AM05 predicts that Al2Pd2Mg [P-1, no. 2] has a calculated E_gap of 0.00 eV.

HSE06 gives the (110) surface of Nb4RhPt3 [P4/mmm] (5.9 Å film) a calculated E_gap of 0.00 eV.

r2SCAN gives AgSi2P3 [Cm, no. 8] (remark: doubtful: the gap is so narrow that the bands may be crossed or inverted) a calculated E_gap of 0.08 eV.

optPBE-vdW predicts that a (11-20) slab of NbTiC [R3m, no. 160] (6.2 Å slab) has a calculated E_gap of 0.00 eV.

PBEsol predicts that the (100) surface of SrMgZnGe2 [I-4m2] (6.6 Å film) has a calculated E_gap of 0.00 eV.

r2SCAN gives Al3GaInY2N7 [Cm, no. 8] a calculated E_gap of 2.13 eV.

HISS gives the (11-20) surface of NiF3 [R-3] (7.2 Å film) (remark: doubtful: the result may owe much to the strain of another method's geometry) a calculated E_gap of 2.92 eV.

PBEsol predicts that the (11-20) surface of IrSb [P63/mmc] (12.0 Å film) has a calculated E_gap of 0.00 eV.

r²SCAN+SOC gives ZnHf2N [R-3m, no. 166] a calculated E_gap of 0.00 eV.

N12 predicts that a (100) slab of Al2GaCu5 [I4/mmm, no. 139] (10.5 Å slab) has a calculated E_gap of 0.00 eV.

optB88-vdW gives Ca2SOCl2 [C2, no. 5] a calculated E_gap of 2.05 eV.

r2SCAN gives Ag2GeS2Te [Cmc21, no. 36] a calculated E_gap of 0.78 eV.

HSE06 gives a (10-10) film of BaSr2Au6 (about 7 Å thick ({11-20} on the underlying hexagonal axes)) a calculated E_gap of 0.00 eV.

HSE06 predicts that a (11-20) slab of MAX-phase GaNb2C (7.8 Å slab) has a calculated E_gap of 0.00 eV.

HSE12s predicts that PtCoLa2Ge4 [Amm2, no. 38] has a calculated E_gap of 0.00 eV.

HSEsol predicts that GaIn2Ba [Amm2, no. 38] has a calculated E_gap of 0.00 eV.

LDA gives IrPbNaH6 [F-43m, no. 216] a calculated E_gap of 1.79 eV.

BLYP predicts that TiMnCoGe [F-43m] (remark: doubtful: the gap is so narrow that the bands may be crossed or inverted) has a calculated E_gap of 0.11 eV.

r2SCAN gives a (100) slab of AgLi2NaI4 [I-42m, no. 121] (13.2 Å slab) a calculated E_gap of 3.13 eV.

HISS+SOC predicts that a sheet of Zr2SSeTe2 [Pm] (1 layer) has a calculated E_gap of 0.27 eV.

r²SCAN+rVV10 predicts that a (100) slab of Sn2NiCu2Au [C2/m, no. 12] (6.5 Å slab) has a calculated E_gap of 0.00 eV.

HISS predicts that a (001) slab of VTi [P4/nmm, no. 129] (6.4 Å slab) has a calculated E_gap of 0.00 eV.

mTASK gives the (100) surface of orthorhombic TlO4Cl [Pnma] (9.3 Å film) a calculated E_gap of 6.92 eV.

HSE12s predicts that a (110) slab of PbCO2Cl [C2/m, no. 12] (12.4 Å slab) has a calculated E_gap of 4.63 eV.

r2SCAN gives BiNb4Zr4Sb3 [Amm2, no. 38] a calculated E_gap of 0.00 eV.

HSE06 predicts that a (001) slab of Mo6W3NbTa2 [Immm, no. 71] (13.4 Å slab) has a calculated E_gap of 0.00 eV.

r2SCAN gives Al2GaPAs2 [C2/m, no. 12] a calculated E_gap of 0.00 eV.

r2SCAN gives Ba3Ag2Zn4 [C2/m] a calculated E_gap of 0.00 eV.

r2SCAN predicts that the (110) surface of Ca2Ge3O8 [C2/m] (5.1 Å film) has a calculated E_gap of 3.80 eV.

r²SCAN+rVV10 gives a (10-10) slab of Ru5W [P-62m, no. 189] (12.2 Å slab) a calculated E_gap of 0.00 eV.

MS-PBEl gives a (010) slab of Pd2Y7Se2 [Imm2, no. 44] (22.7 Å slab) a calculated E_gap of 0.00 eV.

HSE06 gives the (100) surface of Mg3ZnO4 [P4/nmm] (4.5 Å film) a calculated E_gap of 1.74 eV.